Computed values

rev-vdW-DF2 run on hydroxylated α-Al2O3(0001) surface with 15.3 bridging OH groups per nm², band of the Al-O stretch of OH bonded to two Al and Hf (one mode per cell) at the reacting site after the step O-H* + HfI4 → O-HfI3* + HI, lateral cell size 1.4 nm² (remark: such values missed their lab check in r2SCAN+rVV10; the product may have lower forms; less sure, as it couples to atoms that were held) finished: wave number (harmonic) = 618 1/cm
PBEsol on r²SCAN geometries run on ruthenium silicide RuSi (Pm-3m), vacancy-mediated migration of Os, starting from Os_Si + V_Si, lowest-energy pair with Os moved to the Ru site (remark: not checked against measurements; activation energies built on it missed their lab check) finished: migration energy for three-dimensional diffusion = 1.95 eV, highest transition-state energy among the impurity hops, referenced to the ground-state impurity–vacancy complex = 1.95 eV